compound; system; method; remark; result
monoclinic hafnium(IV) oxide; Si_{Hf}–Si_{Hf}, spin magnetic moments of 0 and 1 μB in charge states 0 and -1, respectively; DD-r2SCAN; "one charge is never the lowest (negative U); such values missed their lab check"; Franck–Condon energy E_FC in final charge state 0, from the ground-state geometry of initial charge state -1 2.56 eV
reaction of SiH3N(CH3)2 with Si2Cl6 to form CH3N(CH3)SiH2SiCl3 and SiHCl3 in the gas phase; -; CCSD(T)//ωB97X-D3(BJ); not checked against measurements; ΔH_r(T = 298 K) -12.8 kJ/mol